First-principles data

[r²SCAN ΔSCF on r²SCAN+rVV10 geometries] (101)-oriented α-cristobalite SiO₂ with a single-silanol surface concentration of 4.9 × 10¹⁴ cm⁻², O atom (in Cl2HOV; bonded to H and V; donating an H bond to O) of the adsorbed product of the step O-VCl3* + H2O → O-VCl2(OH)* + HCl (earlier: VCl4 binds at O-H and loses Cl as HCl), coverage 0.61 per nm² (remark: its lab check passed, but had no case like this; the product may have lower forms): BE(O 1s) relative to E_vac of the surface prior to adsorption (single-line experimental calibration) = 537.48 eV, O 1s chemical shift referenced to the substrate's own O 1s line = -0.49 eV, initial-state contribution to the substrate-referenced oxygen 1s binding-energy shift = 0.44 eV, ΔBE_final(O 1s) vs. substrate peak = -0.93 eV
[r²SCAN-D4//ωB97X-D3(BJ)] gas-phase reaction MoCl5 + cyclo[OSiH2OSiH2OSiH2OSiH2] → Mo(OSiH2OSiH2OSiH2OSiH2Cl)Cl4, second reactant: a molecular model of a siloxane ring of four Si; surface modeled: silica (remark: not checked against measurements; the new group bends back onto the metal, which a surface may not allow): heat of reaction ΔH at 298 K = -37.5 kJ/mol
[r²SCAN+rVV10] Ru(0001) with a terrace I density of 1.0 per nm², etch step *RuI + *I → RuI2(g) (the Ru is an adatom, and takes I from the terrace), 1.01 nm² cell: Ru-I separation at the saddle point (bond formed in the reaction) = 3.14 angstrom, Ru–I separation at the saddle point (shortest of 3 bonds broken in the reaction) = 2.69 angstrom, length of the longest of 3 scissile Ru-I bonds in the transition-state geometry = 3.18 angstrom, lower bound on the barrier's imaginary frequency along the reaction coordinate at the transition state = 47 cm⁻¹
[r²SCAN+rVV10] Si(100)(2×1) with two Cl atoms per dimer (one on each Si), etch step (*Ge)(*Si)(*SiCl)SiCl + Cl2(g) → (*Si)(*SiCl)SiCl2 + *GeCl (Cl2 breaking the Si-Ge back bond; Ge in place of one of the site's Si neighbours), 1.18 nm² cell: Si–Cl distance of the newly created bond at the product geometry = 2.08 angstrom, Ge–Cl distance of the newly created bond at the product geometry = 2.26 angstrom
[r²SCAN+rVV10] one tin atom on an unsupported 1T-phase TiS₂ monolayer with one sulfur vacancy on the upper side, at its deepest site (remark: the spin state depends on the k-mesh): atomic moment of tin by Hirshfeld analysis = 0.00 μ_B, total magnetic moment = 3.91 μ_B
[PBEsol on r²SCAN+rVV10 geometries] a free-standing (001) film of 3 cation layers cut from polar orthorhombic (Pca21) HfO2, polar axis c, 1×2 cell, with 1 × (O²⁻ added on the positive face and O²⁻ taken off on the negative face) per 52 Å² cell (remark: not checked against measurements; the bare film is only metastable; it may have no barrier to the lower form; only metastable): surface charge-pair formation energy E_f with respect to the clean film (per pair, negative when favoured) = -2.163 eV
[r²SCAN] amorphous indium zinc oxide with an atomic In:Zn ratio of 1:5, Zn atom (bonded to 4 O; 3.76 Å from the defect) at an O vacancy (charge 0; the missing O was bonded to 1 In and 3 Zn; nearest metals Zn at 1.7 Å, Zn at 1.9 Å, Zn at 2.0 Å, In at 2.6 Å and Zn at 3.1 Å) (remark: such values missed their lab check; a learned potential made the glass; it may ionize in a larger cell): ⁶⁷Zn NMR quadrupolar coupling parameter C_Q = 14.7 MHz, EFG asymmetry parameter η = 0.70
[r²SCAN] RhSi (space group Pnma), P migration by the interstitial mechanism, at rest P takes a site of Si and pushes that atom out, at the highest saddle for diffusion in three dimensions, P next to 4 Si and 6 Rh, host Si displaced off the lattice sites: Bader charge on P = -0.69 e, Bader atomic volume of phosphorus = 12.4 Å³
[PBEsol on HSE06 geometries] SiO₂/4H-SiC (polar faces), O vacancy with added 2 H (charge +2; 1.2 Å into the amorphous SiO2 from the interface at the Si face (0001) of 4H-SiC; nearest its centre are O at 1.2 Å, O at 2.1 Å and Si at 2.2 Å) in a stack (remark: atoms' shifts narrowly missed their lab check; one small model of the interface; the passivant doesn't stay bonded at the defect): defect-induced O 1s BE shift in the initial-state approximation (one atom, 1.2 Å from the defect center) = 0.97 eV, defect-induced O 1s BE shift in the initial-state approximation (one atom, 2.1 Å from the defect center) = 2.98 eV, defect-induced Si 2p BE shift in the initial-state approximation (one atom, 2.2 Å from the defect center) = 1.57 eV, defect-induced O 1s BE shift in the initial-state approximation (one atom, 2.2 Å from the defect center) = 1.29 eV, defect-induced Si 2p BE shift in the initial-state approximation (one atom, 2.6 Å from the defect center) = 0.80 eV, defect-induced Si 2p BE shift in the initial-state approximation (one atom, 2.8 Å from the defect center) = 0.97 eV
[PBEsol on HSE06 geometries] α-Al₂O₃, platinum interstitial (Ptᵢ), charge -1, spin 1/2, about C1 symmetry, nucleus: Al with 5 O at 1.79 to 2.07 Å, 2.31 Å from the atom with the most spin (remark: this charge is never the stable one): aluminum-27 nuclear quadrupole coupling eQV_zz/h = -11.2 MHz, Voronoi atomic spin population ρ = 0.039 electrons
[PBEsol on r²SCAN geometries] IrSi (space group Pnma), interstitial Ag (remark: not checked against measurements; it pushes an atom of Ir off its site): dissolution energy of Ag, referenced to bulk Ag = 2.93 eV
[r²SCAN on r²SCAN+rVV10 geometries] hydrogenated amorphous SiC with 42 atomic percent hydrogen (simulated as Si₄₀C₄₄H₆₀), reaction Si-H + CH3OH → Si-OCH3 + H2 of one molecule with one Si-H bond, at one 1.5 Å bond picked for a low transition state and for a low product, with the attacked Si bonded to 1 H and 3 C, and the leaving H to 1 Si (remark: not checked against measurements; the glass is a bond-switching model): energy of the pre-reaction complex relative to the gas-phase molecule and the bare glass = 0.16 eV